First-principles data

| formula | symmetry | method | ρ [g/cm3] | mean NN distance [Å] | cell length a [Å] | average distance from the Pb site to its 6 nearest neighbors [Å] |
|---|---|---|---|---|---|---|
| MnPbO₃ | R3̄, #148 | DFT (r2SCAN) | 6.526 | 1.953 | 4.996 | 2.777 |